{"compound": "surface of amorphous InGaZnO4, initially bare, where 3.4 O per nm² are each replaced by 2 F", "system": "recoil ejection of GaF from the surface, kick along the outward normal to the group GaF as a whole with ligands that it shared with its neighbours, which has 2 Ga-O, 2 Ga-F and 1 F-Zn bonds to the surface and whose Ga lies 1.52 Å below the highest atom, 1.16 nm² cell at 0 K, one trajectory after a recoil of 14.89 eV", "method": "r2SCAN molecular dynamics", "remark": "a learned potential made the glass", "angle of its flight from the normal (as the GaF3 comes clear) [degrees]": 67, "kinetic energy of its lateral motion (as the GaF3 comes clear) [eV]": 1.45, "kinetic energy of its rotation and vibration (as the GaF3 comes clear) [eV]": 2.43, "kinetic energy of the slab (as the GaF3 comes clear) [eV]": 1.55, "largest displacement in the slab (as the GaF3 comes clear) [Å]": 0.89}
{"compound": "aminated monoclinic HfO2(001), with 3.8 bridging NH2 and 3.8 bridging OH per nm², then modified (NH2 replaced by Cl: 0.9 per nm²)", "system": "recoil ejection of HfCl from the surface, single trajectory, recoil energy 17.14 eV, whole HfCl group kicked along the outward surface normal, 5 Hf–O bonds to the surface, group's Hf atom 2.54 Å below the topmost atom, 1.06 nm² cell, 0 K", "method": "r2SCAN molecular dynamics", "remark": "may be off, as the trajectory didn't conserve energy well", "angle of its flight from the normal (as the HfClO2 comes clear) [degrees]": 21, "kinetic energy of its lateral motion (as the HfClO2 comes clear) [eV]": 0.41, "kinetic energy of its rotation and vibration (as the HfClO2 comes clear) [eV]": 0.37, "kinetic energy of the slab (as the HfClO2 comes clear) [eV]": 1.45, "largest displacement in the slab (as the HfClO2 comes clear) [Å]": 1.11}